Calculated properties

Crystal & Space group & Method & Calculated smallest direct gap [eV] \\
\hline
F2NiO2 & P-1, triclinic & optB86b-vdW & 0.826 \\
gallium vanadate & F-43m, cubic & r²SCANh+SOC & 5.087 \\